{"compound": "missing O atom with 2 H atoms added, near the boundary of amorphous Al2O3 on amorphous InGaZn4O7", "system": "0.2 Å into the amorphous InGaZn4O7 from interface 2", "method": "HSE06 hybrid DFT", "remark": "one site in one model; includes a wider rearrangement of the stack; not checked against measurements", "binding energy against dissociation into 2 free H atoms (positive = bound), with charge +1 conserved [eV]": 4.61, "binding energy against dissociation into 2 free H atoms (positive = bound), with charge 0 conserved [eV]": 4.62, "energy required to remove 2 H as free atoms, with EF at the CBM of amorphous InGaZn4O7 [eV]": 5.69}
{"compound": "O vacancy with added 2 H near the interface of orthorhombic Hf0.5Zr0.5O2(100) on amorphous SiO2", "system": "0.7 Å into the orthorhombic Hf0.5Zr0.5O2 from interface 1", "method": "HISS", "remark": "one site in one model; the passivant doesn't stay bonded at the defect; its depth differs with its charge; not checked against measurements", "binding energy (positive if bound) relative to 2 free H atoms (Fermi level at the VBM of orthorhombic Hf0.5Zr0.5O2) [eV]": 11.76, "binding energy (positive if bound) relative to 2 free H atoms (Fermi level at mid-gap of orthorhombic Hf0.5Zr0.5O2) [eV]": 5.31}
{"compound": "missing O atom with 2 H atoms added, near the boundary of amorphous HfO2 on amorphous InGa3Zn2O8", "system": "6.3 Å into the amorphous InGa3Zn2O8 from interface 1", "method": "HSE06 hybrid DFT", "remark": "one site in one model; the passivant doesn't stay bonded at the defect; a nearby site is lower; a lower state of another sort isn't counted; not checked against measurements", "energy required to remove 2 H as free atoms, with EF at the CBM of amorphous InGa3Zn2O8 [eV]": 4.89}
{"compound": "an O vacancy with added 2 H near the interface of amorphous HfO2 on monolayer WSe2", "system": "2.0 Å into the amorphous HfO2 from interface 1", "method": "HISS", "remark": "one site in one model; the defect moves or rebonds away from this site; includes a wider rearrangement of the stack; a lower structure may be missing; the passivant doesn't stay bonded at the defect; a nearby site is lower; a lower state of another sort isn't counted; an unsure charge correction; not checked against measurements", "binding energy (positive if bound) relative to 2 free H atoms (Fermi level at the VBM of monolayer WSe2) [eV]": 6.43}
{"compound": "missing O atom with 2 H atoms added, near the boundary of amorphous Al2O3 on amorphous InGaZnO4", "system": "1.5 Å into the amorphous InGaZnO4 from interface 1", "method": "r2SCAN meta-GGA", "remark": "one site in one model; a nearby site is lower; a lower state of another sort isn't counted; a lower structure may be missing; not checked against measurements", "binding energy against dissociation into 2 free H atoms (positive = bound), with charge +2 conserved [eV]": 5.83}
{"compound": "Ga vacancy with added 2 H near the interface of amorphous SiO2 on amorphous InGaZnO4 (model 2)", "system": "2.4 Å into the amorphous InGaZnO4 from interface 1", "method": "r2SCAN meta-GGA", "remark": "one site in one model; includes a wider rearrangement of the stack; not checked against measurements", "−ΔE for the capture of 2 free H atoms, EF at the VBM of a-InGaZnO4 [eV]": 8.77, "total binding energy with respect to 2 isolated H atoms (positive = stable), Fermi level at the middle of the a-InGaZnO4 band gap [eV]": 8.66}
{"compound": "missing O atom with 2 H atoms added, near the boundary of amorphous Al2O3 on amorphous SiO2", "system": "1.2 Å into the amorphous Al2O3 from interface 1", "method": "r2SCAN meta-GGA", "remark": "one site in one model; a nearby site is lower; a lower state of another sort isn't counted; not checked against measurements", "binding energy against dissociation into 2 free H atoms (positive = bound), with charge 0 conserved [eV]": 5.98, "energy required to remove 2 H as free atoms, with EF at the CBM of amorphous Al2O3 [eV]": 5.98}
{"compound": "an O vacancy with added 2 H near the interface of amorphous Al2O3 on amorphous InGa3Zn2O8", "system": "1.2 Å into the amorphous Al2O3 from interface 1", "method": "HSE06 hybrid DFT", "remark": "one site in one model; includes a wider rearrangement of the stack; not checked against measurements", "binding energy against dissociation into 2 free H atoms (positive = bound), with charge +1 conserved [eV]": 4.12, "binding energy against dissociation into 2 free H atoms (positive = bound), with charge 0 conserved [eV]": 4.08}